[PBEsol on HSE06 geometries] diamond cubic Si, Pt_{Si}, +1 charge state, S = 1/2, near-C3v symmetry: net unpaired spin on all platinum atoms combined = 0.16 electrons, net unpaired spin on all silicon atoms combined = 0.84 electrons